Relaxed structures from a DFT study of CH3C(O)2CHC(CH2)O adsorbed on Rh(100)

They can include metastable forms and reference structures, such as a clean host or a free molecule. Learned potentials proposed many of the starting structures, and made any amorphous part.

A slab (C5H6O3Rh80), relaxed in rev-vdW-DF2 with the first 48 atoms held:
94
Lattice="10.7803 0 0 0 10.7803 0 0 0 25" pbc="T T F"
Rh 0 0 6
Rh 2.695 0 6
Rh 5.39 0 6
Rh 8.085 0 6
Rh 0 2.695 6
Rh 2.695 2.695 6
Rh 5.39 2.695 6
Rh 8.085 2.695 6
Rh 0 5.39 6
Rh 2.695 5.39 6
Rh 5.39 5.39 6
Rh 8.085 5.39 6
Rh 0 8.085 6
Rh 2.695 8.085 6
Rh 5.39 8.085 6
Rh 8.085 8.085 6
Rh 1.347 1.347 7.906
Rh 4.043 1.347 7.906
Rh 6.738 1.347 7.906
Rh 9.433 1.347 7.906
Rh 1.347 4.043 7.906
Rh 4.043 4.043 7.906
Rh 6.738 4.043 7.906
Rh 9.433 4.043 7.906
Rh 1.347 6.738 7.906
Rh 4.043 6.738 7.906
Rh 6.738 6.738 7.906
Rh 9.433 6.738 7.906
Rh 1.347 9.433 7.906
Rh 4.043 9.433 7.906
Rh 6.738 9.433 7.906
Rh 9.433 9.433 7.906
Rh 0 0 9.811
Rh 2.695 0 9.811
Rh 5.39 0 9.811
Rh 8.085 0 9.811
Rh 0 2.695 9.811
Rh 2.695 2.695 9.811
Rh 5.39 2.695 9.811
Rh 8.085 2.695 9.811
Rh 0 5.39 9.811
Rh 2.695 5.39 9.811
Rh 5.39 5.39 9.811
Rh 8.085 5.39 9.811
Rh 0 8.085 9.811
Rh 2.695 8.085 9.811
Rh 5.39 8.085 9.811
Rh 8.085 8.085 9.811
Rh 1.349 1.345 11.73
Rh 9.427 1.344 11.714
Rh 4.039 1.351 11.736
Rh 6.722 1.367 11.738
Rh 1.345 4.033 11.725
Rh 4.055 4.045 11.746
Rh 9.43 4.037 11.715
Rh 6.731 4.055 11.748
Rh 1.368 6.744 11.747
Rh 4.051 6.735 11.733
Rh 6.732 6.724 11.743
Rh 9.437 6.742 11.714
Rh 1.354 9.425 11.74
Rh 6.724 9.418 11.734
Rh 9.431 9.438 11.713
Rh 4.031 9.415 11.754
Rh 5.395 0 13.545
Rh 10.767 0.001 13.548
Rh 8.103 2.688 13.549
Rh 10.766 2.689 13.543
Rh 8.125 5.39 13.54
Rh 10.768 5.387 13.536
Rh 8.108 8.097 13.542
Rh 10.761 8.09 13.549
Rh 2.681 0.005 13.552
Rh 8.089 0.001 13.552
Rh 5.412 2.624 13.62
Rh 2.655 2.68 13.623
Rh 2.65 5.386 13.581
Rh 5.421 8.165 13.621
Rh 5.462 5.411 13.682
Rh 2.666 8.09 13.651
O 4.998 3.993 15.227
O 5.167 6.82 15.161
C 3.694 4.148 15.507
C 3.124 5.479 15.615
O 3.112 7.851 15.566
C 2.91 2.95 15.71
C 3.912 6.773 15.908
H 3.479 2.083 16.064
H 2.159 5.503 16.139
H 1.937 3.087 16.192
C 4.3 6.883 17.382
H 4.842 7.826 17.537
H 4.949 6.041 17.66
H 3.398 6.879 18.008

A slab (C5H6O3Rh80), relaxed in rev-vdW-DF2 with the first 48 atoms held:
94
Lattice="10.7803 0 0 0 10.7803 0 0 0 25" pbc="T T F"
Rh 0 0 6
Rh 2.695 0 6
Rh 5.39 0 6
Rh 8.085 0 6
Rh 0 2.695 6
Rh 2.695 2.695 6
Rh 5.39 2.695 6
Rh 8.085 2.695 6
Rh 0 5.39 6
Rh 2.695 5.39 6
Rh 5.39 5.39 6
Rh 8.085 5.39 6
Rh 0 8.085 6
Rh 2.695 8.085 6
Rh 5.39 8.085 6
Rh 8.085 8.085 6
Rh 1.347 1.347 7.906
Rh 4.043 1.347 7.906
Rh 6.738 1.347 7.906
Rh 9.433 1.347 7.906
Rh 1.347 4.043 7.906
Rh 4.043 4.043 7.906
Rh 6.738 4.043 7.906
Rh 9.433 4.043 7.906
Rh 1.347 6.738 7.906
Rh 4.043 6.738 7.906
Rh 6.738 6.738 7.906
Rh 9.433 6.738 7.906
Rh 1.347 9.433 7.906
Rh 4.043 9.433 7.906
Rh 6.738 9.433 7.906
Rh 9.433 9.433 7.906
Rh 0 0 9.811
Rh 2.695 0 9.811
Rh 5.39 0 9.811
Rh 8.085 0 9.811
Rh 0 2.695 9.811
Rh 2.695 2.695 9.811
Rh 5.39 2.695 9.811
Rh 8.085 2.695 9.811
Rh 0 5.39 9.811
Rh 2.695 5.39 9.811
Rh 5.39 5.39 9.811
Rh 8.085 5.39 9.811
Rh 0 8.085 9.811
Rh 2.695 8.085 9.811
Rh 5.39 8.085 9.811
Rh 8.085 8.085 9.811
Rh 4.06 1.343 11.726
Rh 1.347 1.353 11.713
Rh 6.745 1.353 11.735
Rh 1.341 4.047 11.714
Rh 4.055 4.031 11.732
Rh 9.423 4.034 11.736
Rh 1.344 6.734 11.715
Rh 4.042 6.735 11.725
Rh 6.729 6.747 11.74
Rh 9.418 6.754 11.735
Rh 1.356 9.428 11.711
Rh 4.048 9.429 11.729
Rh 9.442 9.438 11.722
Rh 9.413 1.35 11.767
Rh 6.748 4.034 11.759
Rh 6.752 9.441 11.752
Rh 2.693 0 13.54
Rh 0.026 2.711 13.546
Rh 2.673 2.697 13.539
Rh 2.686 5.389 13.546
Rh 5.367 5.401 13.546
Rh 8.089 5.406 13.542
Rh 0.02 8.077 13.544
Rh 2.684 8.08 13.542
Rh 0.057 10.769 13.53
Rh 5.378 0.025 13.616
Rh 5.273 2.69 13.626
Rh 0.008 5.398 13.553
Rh 8.1 8.007 13.624
Rh 5.34 8.086 13.629
Rh 8.195 10.738 13.626
Rh 8.115 2.803 13.74
O 8.261 1.278 15.2
O 6.508 2.681 15.245
O 7.704 9.396 15.216
C 6.42 9.686 15.494
C 6.007 0.296 15.611
C 5.534 8.555 15.694
C 6.995 1.459 15.836
H 6.029 7.665 16.105
H 4.563 8.781 16.147
H 5.084 0.443 16.189
C 7.237 1.712 17.317
H 7.939 2.549 17.427
H 7.667 0.813 17.78
H 6.291 1.964 17.815

A slab (C5H6O3Rh80), relaxed in rev-vdW-DF2 with the first 48 atoms held:
94
Lattice="10.7803 0 0 0 10.7803 0 0 0 25" pbc="T T F"
Rh 0 0 6
Rh 2.695 0 6
Rh 5.39 0 6
Rh 8.085 0 6
Rh 0 2.695 6
Rh 2.695 2.695 6
Rh 5.39 2.695 6
Rh 8.085 2.695 6
Rh 0 5.39 6
Rh 2.695 5.39 6
Rh 5.39 5.39 6
Rh 8.085 5.39 6
Rh 0 8.085 6
Rh 2.695 8.085 6
Rh 5.39 8.085 6
Rh 8.085 8.085 6
Rh 1.347 1.347 7.906
Rh 4.043 1.347 7.906
Rh 6.738 1.347 7.906
Rh 9.433 1.347 7.906
Rh 1.347 4.043 7.906
Rh 4.043 4.043 7.906
Rh 6.738 4.043 7.906
Rh 9.433 4.043 7.906
Rh 1.347 6.738 7.906
Rh 4.043 6.738 7.906
Rh 6.738 6.738 7.906
Rh 9.433 6.738 7.906
Rh 1.347 9.433 7.906
Rh 4.043 9.433 7.906
Rh 6.738 9.433 7.906
Rh 9.433 9.433 7.906
Rh 0 0 9.811
Rh 2.695 0 9.811
Rh 5.39 0 9.811
Rh 8.085 0 9.811
Rh 0 2.695 9.811
Rh 2.695 2.695 9.811
Rh 5.39 2.695 9.811
Rh 8.085 2.695 9.811
Rh 0 5.39 9.811
Rh 2.695 5.39 9.811
Rh 5.39 5.39 9.811
Rh 8.085 5.39 9.811
Rh 0 8.085 9.811
Rh 2.695 8.085 9.811
Rh 5.39 8.085 9.811
Rh 8.085 8.085 9.811
Rh 4.017 1.332 11.698
Rh 6.755 1.33 11.715
Rh 1.35 1.362 11.748
Rh 9.431 1.35 11.746
Rh 1.348 4.046 11.736
Rh 4.036 4.044 11.709
Rh 9.438 4.047 11.724
Rh 6.743 4.062 11.725
Rh 6.732 6.736 11.738
Rh 9.443 6.752 11.72
Rh 1.346 9.429 11.726
Rh 4.059 9.437 11.745
Rh 6.74 9.427 11.738
Rh 1.377 6.719 11.756
Rh 4.054 6.714 11.765
Rh 9.413 9.46 11.756
Rh 5.364 2.654 13.481
Rh 8.118 5.414 13.538
Rh 2.682 10.77 13.547
Rh 0.006 0.004 13.563
Rh 2.693 2.661 13.621
Rh 10.775 2.698 13.552
Rh 8.089 2.751 13.596
Rh 0.001 5.398 13.55
Rh 5.443 5.376 13.627
Rh 0.003 8.088 13.558
Rh 2.696 8.089 13.561
Rh 5.396 8.081 13.558
Rh 8.093 8.086 13.556
Rh 5.345 10.747 13.611
Rh 8.089 0.021 13.65
Rh 2.705 5.4 13.67
O 3.113 3.95 15.18
O 6.513 0.625 15.262
C 6.361 1.966 15.449
C 4.983 2.458 15.508
O 5.243 4.901 15.541
C 7.566 2.74 15.652
H 4.275 1.657 15.762
C 4.43 3.852 15.895
H 7.412 3.755 16.032
H 8.388 2.186 16.121
C 4.099 3.95 17.381
H 3.619 4.919 17.575
H 3.417 3.141 17.673
H 5.025 3.88 17.969

A slab (C5H6O3Rh80), relaxed in rev-vdW-DF2 with the first 48 atoms held:
94
Lattice="10.7803 0 0 0 10.7803 0 0 0 25" pbc="T T F"
Rh 0 0 6
Rh 2.695 0 6
Rh 5.39 0 6
Rh 8.085 0 6
Rh 0 2.695 6
Rh 2.695 2.695 6
Rh 5.39 2.695 6
Rh 8.085 2.695 6
Rh 0 5.39 6
Rh 2.695 5.39 6
Rh 5.39 5.39 6
Rh 8.085 5.39 6
Rh 0 8.085 6
Rh 2.695 8.085 6
Rh 5.39 8.085 6
Rh 8.085 8.085 6
Rh 1.347 1.347 7.906
Rh 4.043 1.347 7.906
Rh 6.738 1.347 7.906
Rh 9.433 1.347 7.906
Rh 1.347 4.043 7.906
Rh 4.043 4.043 7.906
Rh 6.738 4.043 7.906
Rh 9.433 4.043 7.906
Rh 1.347 6.738 7.906
Rh 4.043 6.738 7.906
Rh 6.738 6.738 7.906
Rh 9.433 6.738 7.906
Rh 1.347 9.433 7.906
Rh 4.043 9.433 7.906
Rh 6.738 9.433 7.906
Rh 9.433 9.433 7.906
Rh 0 0 9.811
Rh 2.695 0 9.811
Rh 5.39 0 9.811
Rh 8.085 0 9.811
Rh 0 2.695 9.811
Rh 2.695 2.695 9.811
Rh 5.39 2.695 9.811
Rh 8.085 2.695 9.811
Rh 0 5.39 9.811
Rh 2.695 5.39 9.811
Rh 5.39 5.39 9.811
Rh 8.085 5.39 9.811
Rh 0 8.085 9.811
Rh 2.695 8.085 9.811
Rh 5.39 8.085 9.811
Rh 8.085 8.085 9.811
Rh 1.343 1.343 11.734
Rh 4.048 1.339 11.74
Rh 6.726 1.342 11.732
Rh 9.437 1.329 11.745
Rh 1.351 4.046 11.713
Rh 4.037 4.042 11.71
Rh 6.736 4.045 11.714
Rh 9.435 4.04 11.716
Rh 4.045 6.744 11.716
Rh 6.75 6.748 11.741
Rh 9.425 6.738 11.737
Rh 1.327 6.755 11.739
Rh 6.74 9.42 11.74
Rh 9.428 9.421 11.736
Rh 1.332 9.442 11.754
Rh 4.056 9.446 11.753
Rh 0.005 2.717 13.546
Rh 2.694 2.71 13.548
Rh 5.387 2.72 13.544
Rh 8.085 2.711 13.536
Rh 0.006 5.372 13.543
Rh 2.695 5.386 13.55
Rh 5.381 5.364 13.537
Rh 8.081 5.365 13.541
Rh 2.69 8.076 13.543
Rh 0.011 0.038 13.633
Rh 2.695 0.015 13.556
Rh 8.104 0.033 13.586
Rh 5.382 0.051 13.649
Rh 5.32 8.022 13.599
Rh 0.046 8.058 13.62
Rh 8.021 8.052 13.705
O 9.505 8.353 15.164
C 6.727 8.393 15.414
H 5.628 8.16 15.578
C 6.937 9.844 15.572
O 10.628 10.371 15.55
O 5.873 10.612 15.633
C 8.259 10.43 15.658
C 9.533 9.612 15.925
H 8.291 0.637 16.137
H 7.293 7.73 16.081
C 9.691 9.223 17.394
H 10.616 8.641 17.511
H 8.839 8.617 17.729
H 9.755 10.13 18.01
